First-principles data

CdI2-type VI₂ (uniaxially strained by -1.5% along [11̄00]) was studied in LDA, where its lowest zone-center optical phonon frequency (negative if imaginary) equals 96.87 cm^-1.

In5As4Sb (R3m) (at 2 GPa) was studied in PET-OMAD-S (machine-learned potential), where its lowest zone-center optical phonon frequency (negative if imaginary) equals 25.44 cm^-1.

GaCl₂I (P1̄, no. 2) (2 GPa) was studied in r2SCAN+D3(BJ), where its lowest zone-center optical phonon frequency (negative if imaginary) equals 40.86 cm^-1.

Within SevenNet-0 (machine-learned potential), Sc₂CS (R3m, no. 160) is found to have a lowest zone-center optical phonon frequency (negative if imaginary) of 179.0 cm^-1.

Ti₈Mo₂NiPt (I4/mmm, no. 139) (under biaxial strain of +1.5% in the (100) plane) was studied in PET-OMAD-S (machine-learned potential), where its lowest zone-center optical phonon frequency (negative if imaginary) equals -25.16 cm^-1.

MoV₂C₂ (R3̄m, no. 166) was studied in HSE06, where its lowest zone-center optical phonon frequency (negative if imaginary) equals 167.2 cm^-1.

Within r2SCAN, Hf₃SnO₈ (I4̄2m, no. 121) (under biaxial strain of +3.6% in the (001) plane, other dimensions fixed) is found to have a lowest zone-center optical phonon frequency (negative if imaginary) of 29.39 cm^-1, a relative permittivity ε_r (electronic contribution, averaged over directions) of 4.755, a long-wavelength refractive index n_∞ averaged over polarisation directions of 2.180 and a double refraction (n_e − n_o) of -0.141.

TlNbO4 (Pnc2) (on the lattice of InNbO4) was studied in r2SCAN+D3(BJ)-ATM, where its lowest zone-center optical phonon frequency (negative if imaginary) equals 82.93 cm^-1, its relative permittivity ε_r (electronic contribution, averaged over directions) equals 5.626 and its long-wavelength refractive index n_∞ averaged over polarisation directions equals 2.372.